Calculated properties

According to PBE, AgPd2FeO4 in C2/m has an electronic density of states near the Fermi level (within about 0.2 eV) of 0.615 states/eV per atom, a spin polarization near E_F of -25.18 % and a maximum spin magnetic moment on a single atom of 1.830 μB.

At the PBE level, an atomically thin sheet of BiSbSeTe2 (+4% biaxial strain in its plane) (remark: without LO-TO splitting) shows an ω_max(Γ) of 156 1/cm.

At the PBEsol level, Co3PtNi3 in R3m (-2% uniaxial strain along [0001]) shows an average strain perpendicular to the loading direction of 0.469 %.

At the PBE level, Ru2Cu3Al3 in P-6m2 shows an electronic density of states near the Fermi level (within about 0.2 eV) of 0.457 states/eV per atom.

At the PBE level, PbNbO3 in Pm-3m (remark: without LO-TO splitting) shows an ω_max(Γ) of 507 1/cm.

According to r2SCAN, SrPbTi2O6 in Pmm2 (remark: doubtful) has a hole conductivity effective mass (directional harmonic mean) of 1.432 m_0.

According to r2SCAN, γ-iron (remark: not the ground state) has a net spin moment of 2.8 μB per atom. When Fe (fcc, Fm-3m) is measured, the saturation moment per atom is 2.5 μB (film, metastable fcc, epitaxial, high-spin, lattice constant 3.65 A).

At the PBE+U level, PbCoF5 in P21/c shows a net spin moment of 0.0 μB per atom.